First-principles data

r2SCAN with a full core hole run on amorphous In-Ga-Zn-O (In:Ga:Zn = 1:2:1), hydroxyl's O at interstitial H (charge +1) (remark: such values missed their lab check; a learned potential made the glass; some sites include a lasting rearrangement of the glass) finished: O K-edge onset shift relative to the same atom without the defect, averaged over 32 sites = 1.77 eV, O K-edge absorption onset shift relative to the same atom without the defect, minimum over 32 sites = 0.85 eV, change in onset energy of an atom's O K-edge absorption on introducing the defect, highest of 32 sites = 2.44 eV, spread (1 s.d.) of the X-ray absorption onset shift at the oxygen K edge among 32 sites = 0.40 eV, edge-onset shift of the O K-edge X-ray absorption, same atom with versus without the defect, mean over 8 sites bonded to 2 Ga = 1.64 eV, average defect-induced shift in the oxygen K-edge absorption onset over the 5 sites with 1 Ga and 1 Zn bonded neighbours, each referenced to the same atom without the defect = 1.82 eV
LAK with a full core hole on r2SCAN geometries run on amorphous Ga-Zn-O with Ga:Zn = 5:1, O atom (of those within 4 Å) whose 1s level changes most at an O vacancy (charge +2) (remark: such values missed their lab check; a learned potential made the glass; some sites include a lasting rearrangement of the glass) finished: average defect-induced shift in the oxygen K-edge absorption onset over the 6 sites with 2 Ga and 1 Zn bonded neighbours, each referenced to the same atom without the defect = -0.14 eV, edge-onset shift of the O K-edge X-ray absorption, same atom with versus without the defect, mean over 20 sites bonded to 3 Ga = 0.15 eV, average defect-induced shift in the oxygen K-edge absorption onset over the 5 sites with 3 Ga and 1 Zn bonded neighbours, each referenced to the same atom without the defect = 0.02 eV, average shift in the center of gravity of the O K-edge absorption spectrum relative to the same atom without the defect (35 sites) = -0.13 eV, first-moment (centroid) shift ΔE of the O K-edge absorption versus the same atom in the defect-free host, lowest of 35 sites = -0.80 eV, O K-edge XANES centroid shift vs. the same atom without the defect (max of 35 sites) = 0.68 eV
r2SCAN with half a core hole run on amorphous Ga-Zn-O with Ga:Zn = 1:5, O atom (neighbours Zn at 1.82 Å (which has 3 O), Zn at 1.98 Å (4 O), Zn at 2.03 Å (4 O), Zn at 2.03 Å (4 O); 3.03 Å from the defect) at an O vacancy (charge +2; the missing O was bonded to 5 Zn; nearest metals Zn at 2.3 Å, Zn at 2.3 Å, Zn at 2.4 Å, Zn at 2.6 Å and Zn at 2.7 Å) (remark: such values missed their lab check; a learned potential made the glass; includes a lasting rearrangement of the glass) finished: shift in the O K-edge absorption threshold with respect to the same atom without the defect = 0.08 eV, O K-edge XANES centroid shift (same atom, with defect minus without) = 0.29 eV
LAK with a full core hole on r2SCAN geometries run on amorphous In-Zn-O with In:Zn = 1:5, O atom (neighbours Zn at 1.96 Å (which has 4 O), Zn at 1.98 Å (4 O), Zn at 2.13 Å (4 O), In at 2.17 Å (5 O); 2.84 Å from the defect) at an O vacancy (charge 0; the missing O was bonded to 4 Zn; nearest metals Zn at 1.7 Å, Zn at 1.9 Å, Zn at 2.1 Å, Zn at 2.8 Å and Zn at 2.9 Å) (remark: such values missed their lab check; a learned potential made the glass; it may ionize in a larger cell) finished: shift in the O K-edge absorption threshold with respect to the same atom without the defect = 0.22 eV, O K-edge XANES centroid shift (same atom, with defect minus without) = 0.02 eV
r2SCAN with a full core hole run on amorphous InGaZnO4 cooled from the melt at 270 K/ps, O atom (of a hydroxyl; neighbours Zn at 1.97 Å (which has 4 O), Zn at 2.06 Å (4 O), Ga at 2.10 Å (5 O); H at 0.984 Å; 0.98 Å from the defect) at interstitial H (charge +1; as a hydroxyl; nearest metals Zn at 2.3 Å, Zn at 2.5 Å, Ga at 2.7 Å, Ga at 3.0 Å and In at 3.0 Å) (remark: such values missed their lab check; a learned potential made the glass) finished: shift in the O K-edge absorption threshold with respect to the same atom without the defect = 2.15 eV, O K-edge XANES centroid shift (same atom, with defect minus without) = 0.32 eV
LAK with a full core hole on r2SCAN geometries run on amorphous In-Ga-Zn oxide (In:Ga:Zn = 2:2:1), O atom (of a hydroxyl; neighbours Zn at 2.02 Å (which has 4 O), Ga at 2.03 Å (5 O), In at 2.30 Å (6 O); H at 0.971 Å; 0.97 Å from the defect) at interstitial H (charge +1; as a hydroxyl; nearest metals Ga at 2.4 Å, In at 2.5 Å, Ga at 2.5 Å, Zn at 2.6 Å and Ga at 2.9 Å) (remark: such values missed their lab check; a learned potential made the glass) finished: shift in the O K-edge absorption threshold with respect to the same atom without the defect = 1.42 eV, O K-edge XANES centroid shift (same atom, with defect minus without) = 0.79 eV
r2SCAN with half a core hole run on amorphous In-Ga-O with In:Ga = 1:2, O atom (neighbours Ga at 1.85 Å (which has 4 O), Ga at 1.90 Å (3 O), Ga at 1.93 Å (4 O); 2.2 Å from the defect) at an O vacancy (charge 0; the missing O was bonded to 4 Ga; nearest metals Ga at 1.8 Å, Ga at 2.1 Å, Ga at 2.3 Å, Ga at 2.3 Å and Ga at 3.2 Å) (remark: such values missed their lab check; a learned potential made the glass) finished: shift in the O K-edge absorption threshold with respect to the same atom without the defect = -0.40 eV, O K-edge XANES centroid shift (same atom, with defect minus without) = -0.19 eV
r2SCAN with half a core hole run on amorphous In-Ga-Zn oxide (In:Ga:Zn = 5:1:6), O atom (neighbours Zn at 2.00 Å (which has 4 O), In at 2.09 Å (4 O), Zn at 2.11 Å (4 O), In at 2.30 Å (6 O); 2.69 Å from the defect) at an O vacancy (charge +2; the missing O was bonded to 2 In and 2 Zn; nearest metals Zn at 2.1 Å, In at 2.2 Å, In at 2.3 Å, Zn at 2.4 Å and Zn at 3.2 Å) (remark: such values missed their lab check; a learned potential made the glass) finished: shift in the O K-edge absorption threshold with respect to the same atom without the defect = -0.30 eV, O K-edge XANES centroid shift (same atom, with defect minus without) = 0.03 eV
r2SCAN with a full core hole run on amorphous Ga-Zn-O with Ga:Zn = 1:1, O atom (neighbours Ga at 1.89 Å (which has 5 O), Ga at 1.91 Å (5 O), Zn at 2.09 Å (4 O), Zn at 2.32 Å (5 O); 3.71 Å from the defect) at an O vacancy (charge +2; the missing O was bonded to 1 Ga and 3 Zn; nearest metals Ga at 2.1 Å, Zn at 2.7 Å, Zn at 2.8 Å, Zn at 2.9 Å and Ga at 3.2 Å) (remark: such values missed their lab check; a learned potential made the glass; includes a lasting rearrangement of the glass) finished: shift in the O K-edge absorption threshold with respect to the same atom without the defect = 0.08 eV, O K-edge XANES centroid shift (same atom, with defect minus without) = -0.14 eV
r2SCAN with a full core hole run on amorphous In-Ga-Zn oxide (In:Ga:Zn = 1:3:6), O atom (neighbours Ga at 1.83 Å (which has 4 O), Zn at 1.85 Å (3 O), Zn at 2.01 Å (4 O); 2.59 Å from the defect) at an O vacancy (charge 0; the missing O was bonded to 2 Ga and 1 Zn; nearest metals Ga at 1.5 Å, Ga at 1.6 Å, Zn at 2.4 Å, Ga at 3.3 Å and Zn at 3.5 Å) (remark: such values missed their lab check; a learned potential made the glass) finished: shift in the O K-edge absorption threshold with respect to the same atom without the defect = -0.40 eV, O K-edge XANES centroid shift (same atom, with defect minus without) = -0.12 eV
LAK with a full core hole on r2SCAN geometries run on amorphous In-Zn-O with In:Zn = 5:1, O atom (of a hydroxyl; neighbours In at 2.20 Å (which has 6 O), In at 2.23 Å (6 O), In at 2.29 Å (6 O); H at 0.995 Å; 1.0 Å from the defect) at interstitial H (charge +1; as a hydroxyl; nearest metals In at 2.6 Å, In at 2.7 Å, In at 2.7 Å, In at 2.8 Å and In at 3.0 Å) (remark: such values missed their lab check; a learned potential made the glass) finished: shift in the O K-edge absorption threshold with respect to the same atom without the defect = 2.28 eV, O K-edge XANES centroid shift (same atom, with defect minus without) = 1.19 eV
LAK with a full core hole on r2SCAN geometries run on amorphous In2O3, O atom (neighbours In at 2.01 Å (which has 5 O), In at 2.08 Å (5 O), In at 2.09 Å (5 O); 2.44 Å from the defect) at an O vacancy (charge +2; the missing O was bonded to 3 In; nearest metals In at 2.1 Å, In at 2.2 Å, In at 2.4 Å, In at 2.8 Å and In at 3.3 Å) (remark: such values missed their lab check; a learned potential made the glass) finished: shift in the O K-edge absorption threshold with respect to the same atom without the defect = 0.00 eV, O K-edge XANES centroid shift (same atom, with defect minus without) = -0.20 eV
r2SCAN with half a core hole run on amorphous In-Ga-O with In:Ga = 2:1, O atom (neighbours Ga at 1.89 Å (which has 4 O), Ga at 1.94 Å (4 O), In at 2.39 Å (6 O); 3.24 Å from the defect) at an O vacancy (charge 0; the missing O was bonded to 1 In and 2 Ga; nearest metals In at 1.7 Å, Ga at 1.8 Å, Ga at 2.5 Å, Ga at 3.3 Å and In at 3.4 Å) (remark: such values missed their lab check; a learned potential made the glass; includes a lasting rearrangement of the glass) finished: shift in the O K-edge absorption threshold with respect to the same atom without the defect = 0.21 eV, O K-edge XANES centroid shift (same atom, with defect minus without) = -0.29 eV
r2SCAN with half a core hole run on amorphous In-Ga-Zn oxide (In:Ga:Zn = 10:1:1), O atom (neighbours In at 2.16 Å (which has 5 O), In at 2.18 Å (5 O), Zn at 2.22 Å (5 O), In at 2.29 Å (6 O); 2.15 Å from the defect) at an O vacancy (charge +2; the missing O was bonded to 2 In and 1 Zn; nearest metals Zn at 1.7 Å, In at 2.5 Å, In at 2.6 Å, In at 3.4 Å and In at 3.5 Å) (remark: such values missed their lab check; a learned potential made the glass) finished: shift in the O K-edge absorption threshold with respect to the same atom without the defect = -0.05 eV, O K-edge XANES centroid shift (same atom, with defect minus without) = -0.09 eV
r2SCAN with half a core hole run on amorphous In-Ga-Zn-O (In:Ga:Zn = 2:1:3), O atom (neighbours Zn at 2.08 Å (which has 4 O), In at 2.11 Å (4 O), In at 2.11 Å (5 O), In at 2.35 Å (6 O); 1.98 Å from the defect) at an O vacancy (charge +2; the missing O was bonded to 2 In and 2 Zn; nearest metals Zn at 2.1 Å, In at 2.3 Å, In at 2.3 Å, Zn at 2.4 Å and Zn at 3.5 Å) (remark: such values missed their lab check; a learned potential made the glass) finished: shift in the O K-edge absorption threshold with respect to the same atom without the defect = -0.33 eV, O K-edge XANES centroid shift (same atom, with defect minus without) = 0.01 eV
r2SCAN with a full core hole run on amorphous In-Ga-Zn-O (In:Ga:Zn = 1:3:2), hydroxyl's O at interstitial H (charge +1) (remark: such values missed their lab check; a learned potential made the glass; some sites include a lasting rearrangement of the glass) finished: average defect-induced shift in the absorption onset of the O K edge, same atom with and without the defect, for the 4 absorbing sites bonded to 1 In, 1 Ga and 1 Zn = 1.65 eV, average defect-induced shift in the oxygen K-edge absorption onset over the 3 sites with 1 In and 1 Zn bonded neighbours, each referenced to the same atom without the defect = 1.86 eV, average defect-induced shift in the oxygen K-edge absorption onset over the 5 sites with 1 In and 2 Zn bonded neighbours, each referenced to the same atom without the defect = 1.94 eV, average shift in the center of gravity of the O K-edge absorption spectrum relative to the same atom without the defect (35 sites) = 0.86 eV, first-moment (centroid) shift ΔE of the O K-edge absorption versus the same atom in the defect-free host, lowest of 35 sites = 0.35 eV, O K-edge XANES centroid shift vs. the same atom without the defect (max of 35 sites) = 1.40 eV
LAK with a full core hole on r2SCAN geometries run on amorphous In-Zn-O with In:Zn = 1:1, O atom (of a hydroxyl; neighbours In at 2.08 Å (which has 5 O), In at 2.32 Å (6 O), In at 2.39 Å (6 O); H at 1.013 Å; 1.01 Å from the defect) at interstitial H (charge +1; as a hydroxyl; nearest metals Zn at 2.5 Å, In at 2.6 Å, In at 2.6 Å, In at 2.7 Å and In at 3.1 Å) (remark: such values missed their lab check; a learned potential made the glass; includes a lasting rearrangement of the glass) finished: shift in the O K-edge absorption threshold with respect to the same atom without the defect = 2.19 eV, O K-edge XANES centroid shift (same atom, with defect minus without) = 1.36 eV
LAK with a full core hole on r2SCAN geometries run on amorphous In-Ga-Zn-O (In:Ga:Zn = 3:2:1), O atom (neighbours Ga at 1.81 Å (which has 4 O), Ga at 1.88 Å (5 O), In at 2.10 Å (6 O); 3.44 Å from the defect) at an O vacancy (charge 0; the missing O was bonded to 3 In and 1 Ga; nearest metals In at 1.9 Å, In at 2.1 Å, In at 2.4 Å, Ga at 2.4 Å and Ga at 3.7 Å) (remark: such values missed their lab check; a learned potential made the glass; it may ionize in a larger cell) finished: shift in the O K-edge absorption threshold with respect to the same atom without the defect = -0.10 eV, O K-edge XANES centroid shift (same atom, with defect minus without) = 0.11 eV
LAK with a full core hole on r2SCAN geometries run on amorphous In-Ga-Zn-O (In:Ga:Zn = 3:1:1), O atom (of a hydroxyl; neighbours Ga at 1.88 Å (which has 4 O), Zn at 2.15 Å (5 O), In at 2.32 Å (6 O); H at 1.023 Å; 1.02 Å from the defect) at interstitial H (charge +1; as a hydroxyl; nearest metals In at 2.5 Å, Ga at 2.6 Å, Zn at 2.6 Å, In at 2.6 Å and In at 2.7 Å) (remark: such values missed their lab check; a learned potential made the glass) finished: shift in the O K-edge absorption threshold with respect to the same atom without the defect = 2.02 eV, O K-edge XANES centroid shift (same atom, with defect minus without) = 1.63 eV
LAK with a full core hole on r2SCAN geometries run on amorphous In-Ga-Zn-O (In:Ga:Zn = 2:3:1), O atom (neighbours Ga at 1.85 Å (which has 4 O), Ga at 1.91 Å (4 O), In at 2.29 Å (5 O); 1.82 Å from the defect) at an O vacancy (charge +2; the missing O was bonded to 1 In, 2 Ga and 1 Zn; nearest metals Ga at 1.9 Å, Ga at 2.2 Å, Zn at 2.3 Å, In at 2.7 Å and Ga at 3.0 Å) (remark: such values missed their lab check; a learned potential made the glass) finished: shift in the O K-edge absorption threshold with respect to the same atom without the defect = 0.11 eV, O K-edge XANES centroid shift (same atom, with defect minus without) = -0.15 eV
LAK with a full core hole on r2SCAN geometries run on amorphous Ga-Zn-O with Ga:Zn = 1:2, O atom (neighbours Ga at 1.85 Å (which has 4 O), Zn at 1.97 Å (3 O), Zn at 2.06 Å (3 O), Zn at 2.09 Å (5 O); 2.75 Å from the defect) at an O vacancy (charge 0; the missing O was bonded to 1 Ga and 2 Zn; nearest metals Ga at 1.5 Å, Zn at 1.6 Å, Zn at 2.0 Å, Ga at 3.1 Å and Zn at 3.6 Å) (remark: such values missed their lab check; a learned potential made the glass) finished: shift in the O K-edge absorption threshold with respect to the same atom without the defect = -0.55 eV, O K-edge XANES centroid shift (same atom, with defect minus without) = 0.00 eV
r2SCAN with half a core hole run on amorphous In-Ga-Zn-O (In:Ga:Zn = 4:2:3), O atom (neighbours Zn at 1.96 Å (which has 3 O), Zn at 2.00 Å (4 O), In at 2.16 Å (5 O), In at 2.20 Å (4 O); 2.58 Å from the defect) at an O vacancy (charge 0; the missing O was bonded to 2 In and 1 Zn; nearest metals In at 1.8 Å, Zn at 2.0 Å, In at 2.1 Å, In at 3.5 Å and Ga at 3.5 Å) (remark: such values missed their lab check; a learned potential made the glass) finished: shift in the O K-edge absorption threshold with respect to the same atom without the defect = 0.11 eV, O K-edge XANES centroid shift (same atom, with defect minus without) = -0.16 eV
r2SCAN with a full core hole run on amorphous In-Ga-Zn-O (In:Ga:Zn = 1:4:1), O atom (neighbours Ga at 1.92 Å (which has 4 O), In at 2.15 Å (5 O), Ga at 2.18 Å (5 O), In at 2.19 Å (5 O); 2.5 Å from the defect) at an O vacancy (charge +2; the missing O was bonded to 1 In and 2 Ga; nearest metals In at 2.2 Å, Ga at 2.7 Å, Ga at 2.8 Å, In at 3.3 Å and Ga at 3.5 Å) (remark: such values missed their lab check; a learned potential made the glass) finished: shift in the O K-edge absorption threshold with respect to the same atom without the defect = -0.62 eV, O K-edge XANES centroid shift (same atom, with defect minus without) = -0.07 eV
LAK with a full core hole on r2SCAN geometries run on amorphous In-Ga-Zn-O (In:Ga:Zn = 3:1:2), O atom (of a hydroxyl; neighbours In at 2.12 Å (which has 5 O), In at 2.14 Å (5 O); H at 0.981 Å; 0.98 Å from the defect) at interstitial H (charge +1; as a hydroxyl; nearest metals In at 2.6 Å, In at 2.7 Å, In at 2.7 Å, Zn at 2.9 Å and Ga at 3.0 Å) (remark: such values missed their lab check; a learned potential made the glass; the structure isn't a minimum in HSE06) finished: shift in the O K-edge absorption threshold with respect to the same atom without the defect = 1.99 eV, O K-edge XANES centroid shift (same atom, with defect minus without) = 1.20 eV